Calculated properties

[r²SCAN] Ti4Cr2InSn (P-4m2), (001) surface: surface energy = 1.9 J/m²
[r2SCAN+rVV10] Hg₂CdSeS₂(110) (Cmc2₁, #36): surface energy = 0.3 J/m²
[r²SCAN] MnPd(001) (P2₁/c, #14): surface energy = 1.6 J/m²
[r²SCAN] CdTeO₂F₂(100) (Cmcm, #63): surface energy = 0.5 J/m²
[r²SCAN] Sn(PO4)Cl (C2/c), (11-1) surface (remark: may be polar): surface energy = 1.0 J/m²
[r²SCAN] Zr₂NiAs₂(112̄8) (P6₃/mmc, #194), spin polarisation off: surface energy = 1.4 J/m²
[r2SCAN+rVV10] Bi2Sn3Se3 (Pm-3m), (100) surface: surface energy = 0.3 J/m²
[r²SCAN] Hf₃GeC₂(0001) (P6₃/mmc, #194): surface energy = 2.4 J/m²
[r2SCAN+rVV10] Tl2CdSe2 (Ibam), (010) surface: surface energy = 0.3 J/m²
[r²SCAN] V₂P(021) (Amm2, #38): surface energy = 2.2 J/m²
[r²SCAN] Ni₂BeSi(102̄) (P2₁, #4), spin polarisation off: surface energy = 2.1 J/m²
[r²SCAN] Co₆Si₂B(101̄0) (P6̄2m, #189): surface energy = 2.2 J/m²
[r²SCAN] Ru₂P(331) (Fm3̄m, #225): surface energy = 1.9 J/m²
[r²SCAN] V₂TcCo₃Si₂(211) (Pn3̄m, #224): surface energy = 2.7 J/m²
[r2SCAN+rVV10] Cu2AuAsS4 (I-42m), (312) surface (remark: perhaps lowered by a distortion): surface energy = 0.4 J/m²
[r²SCAN] MnFeSi (Pnma), (101) surface: surface energy = 2.0 J/m²
[r²SCAN] Pa₂ZnSi₂(211) (P4/mbm, #127): surface energy = 1.6 J/m²
[r²SCAN] LiCl (P63mc), (21-30) surface: surface energy = 0.3 J/m²
[r²SCAN] YAlB₄(201) (Cmmm, #65): surface energy = 2.1 J/m²
[r²SCAN] Co2ZrGe (Fm-3m), (210) surface: surface energy = 2.2 J/m²
[r²SCAN] MgAl2O4 (I-4), (211) surface: surface energy = 1.6 J/m² [experimental value: MgAl2O4 (spinel, Fd-3m): mean surface energy 1.8 J/m² (surface enthalpy, derived indirectly, oxide melt solution calorimetry)]
[r²SCAN] ZnZrN₂(100) (I4₁/amd, #141): surface energy = 1.2 J/m²
[r2SCAN+rVV10] Cr₄Pd(101) (I4/mmm, #139): surface energy = 2.2 J/m²
[r²SCAN] K₂Na₂VMo₃O₁₂(010) (Cc, #9): surface energy = 0.5 J/m²
[r2SCAN+rVV10] LiGaI₄(101̄) (P2₁/c, #14): surface energy = 0.2 J/m²
[r²SCAN] Co₂Be(107) (I4/mmm, #139): surface energy = 2.7 J/m²
[r2SCAN+rVV10] Fr₃RaPt₂PbSb₃(100) (Pm, #6) (remark: may be polar): surface energy = 0.3 J/m²
[r²SCAN] Fe₃Ga₂(101̄1) (R3̄m, #166): surface energy = 1.6 J/m²
[r²SCAN] Be₉BO₉N(112̄) (Cm, #8) (remark: may be polar): surface energy = 1.7 J/m²
[r²SCAN] Os₂TaAl(101̄0) (P3̄m1, #164): surface energy = 3.4 J/m²
[r²SCAN] ScCuSn(110) (F4̄3m, #216): surface energy = 1.6 J/m²
[r²SCAN] TlAgS₂(111̄) (P2/c, #13): surface energy = 0.2 J/m²